Calculated properties

With DFT (r2SCAN), we obtain for ThLi2GeS4 (P2/m, no. 10) an electron band mass of 0.82 m_0.

Calculations on ordered Rb0.5K0.5Ba0.5Sr0.5I3 (R3, no. 146) with WC yield an electron band mass of 0.33 m_0.

Calculations on AgCu3Cs4Po4 (I-42m, no. 121) with DFT (r2SCAN) yield an electron band mass of 0.21 m_0.

With TPSS, we obtain for RbKCl2 (Fm-3m) an electron band mass of 0.40 m_0.